We ran LAK ΔSCF on r²SCAN geometries on the nearest metal to an H on metal at an O vacancy holding two H (charge 0) in low-density amorphous InGaZnO4 (5.24 g/cm³) (remark: not checked against measurements; a learned potential made the glass; most sites include a lasting rearrangement of the glass) and found that its core-level Zn 2p binding-energy shift (relative to its element's mean in the defect-free film, mean over 5 sites where that is Zn) is 0.05 eV, its core-level Zn 2p binding-energy shift (relative to its element's mean in the defect-free film, lowest of 5 sites where that is Zn) is -0.27 eV, its core-level Zn 2p binding-energy shift (relative to its element's mean in the defect-free film, highest of 5 sites where that is Zn) is 0.63 eV and its scatter (1σ) of the core-level Zn 2p binding-energy shift (over 5 sites where that is Zn) is 0.36 eV.

We ran GGA-PBEsol on the band of the symmetric C-H stretch of CH3 bonded to Si (2 modes per cell) at the reacting site before the step O-H* + O-SiMe2(NMe2)* → (O)2SiMe2* + HNMe2 (earlier: SiMe2(NMe2)2 binds at O-H and loses NMe2 as HNMe2) on amorphous SiO2 with 4.1 OH per nm² (1.5 nm² cell) (remark: not checked against measurements; one small patch, and a learned potential made the glass) and found that its infrared intensity (per cell, field normal to the surface) is 0.5 km/mol.

When SiH3OC(CF3)(CHC(CF3)(O)) adsorbed on Cu(111) is calculated with rev-vdW-DF2 (remark: this method missed its lab check), the adsorption energy (negative if bound) is -0.78 eV and the formation energy (against H2O(g), CH4(g), SiH4(g), HF(g) and H2(g)) is 8.74 eV.

When an F atom (bonded to C; one of 6 alike) of intact adsorbed hexafluoroacetylacetone (enol) on bare Rh(111) slab (coverage 1.01 per nm²) is calculated with RPBE ΔSCF on r²SCAN+rVV10 geometries (remark: not checked against measurements), the core-level F 1s binding-energy shift (relative to F bonded to C in gaseous Hhfac, 1.32 Å from its heavy neighbour, after adding the adsorbate-free surface's work function) is -2.30 eV.